Simulation summary

Q: What does r2SCAN meta-GGA give for Nb2O5 (P21/m)?
A: The r²SCAN bandgap excluding SOC is 3.06 eV.
In the lab, Nb2O5 (amorphous) shows a band gap of 3.4 eV.

Task: estimate the r2SCAN meta-GGA result for LiBi(CO₃)₂ (#148).
Answer: r²SCAN bandgap excluding SOC 4.26 eV

Task: estimate the r2SCAN meta-GGA result for C₁₁H₁₁NO₅Zn (#2).
Answer: r²SCAN bandgap excluding SOC 3.40 eV

Task: estimate the r2SCAN meta-GGA result for GeB₂S₄ (#66).
Answer: r²SCAN bandgap excluding SOC 2.03 eV

Q: What does r2SCAN meta-GGA give for LiP5 (Pna21)?
A: The r²SCAN bandgap excluding SOC is 1.51 eV.

Q: What does r2SCAN meta-GGA give for CsAlP₂Se₂S₅ (#5)?
A: The r²SCAN bandgap excluding SOC is 2.54 eV.

Q: What does r2SCAN meta-GGA give for C₈H₉N₃O₂S₂ (#2)?
A: The r²SCAN bandgap excluding SOC is 2.83 eV.

Q: What does r2SCAN meta-GGA give for diaspore (AlO(OH)) (Pnma)?
A: The r²SCAN bandgap excluding SOC is 6.58 eV.

Q: What does r2SCAN meta-GGA give for WO₂F₂ (#63)?
A: The r²SCAN bandgap excluding SOC is 3.25 eV.

Q: What does r2SCAN meta-GGA give for gamma-CsPbCl₃?
A: The r²SCAN bandgap excluding SOC is 2.77 eV.

Q: What does r2SCAN meta-GGA give for CsNaPb₂Cl₆ (#146)?
A: The r²SCAN bandgap excluding SOC is 3.43 eV.

Task: estimate the r2SCAN meta-GGA result for KBC₄N₄ (#88).
Answer: r²SCAN bandgap excluding SOC 6.69 eV

Task: estimate the r2SCAN meta-GGA result for Na6BaO4 (P42/nmc).
Answer: r²SCAN bandgap excluding SOC 2.18 eV

Q: What does r2SCAN meta-GGA give for K₃YBi₂S₆ (#12)?
A: The r²SCAN bandgap excluding SOC is 2.50 eV.

Q: What does r2SCAN meta-GGA give for C10H6Br4Cl2HgN2 (P-4b2)?
A: The r²SCAN bandgap excluding SOC is 3.25 eV.

Q: What does r2SCAN meta-GGA give for LaAcNb2O8 (I-4)?
A: The r²SCAN bandgap excluding SOC is 4.75 eV.

Q: What does r2SCAN meta-GGA give for C₂₁H₁₇N (#2)?
A: The r²SCAN bandgap excluding SOC is 2.05 eV.

Q: What does r2SCAN meta-GGA give for SrAlSnH (#156)?
A: The r²SCAN bandgap excluding SOC is 0.87 eV.

Task: estimate the r2SCAN meta-GGA result for Pb4SeS3 (Cmmm).
Answer: r²SCAN bandgap excluding SOC 0.55 eV

Task: estimate the r2SCAN meta-GGA result for Cs3Ag2I2Br3 (I4/mmm).
Answer: r²SCAN bandgap excluding SOC 1.51 eV

Q: What does r2SCAN meta-GGA give for C₁₂H₁₂N₆O₄ (#2)?
A: The r²SCAN bandgap excluding SOC is 3.19 eV.

Task: estimate the r2SCAN meta-GGA result for KTl₂F₃ (#71).
Answer: r²SCAN bandgap excluding SOC 3.19 eV

Task: estimate the r2SCAN meta-GGA result for CoAlCl₆ (#5).
Answer: r²SCAN bandgap excluding SOC 1.88 eV

Q: What does r2SCAN meta-GGA give for C₁₈H₁₅NO₄ (#2)?
A: The r²SCAN bandgap excluding SOC is 2.04 eV.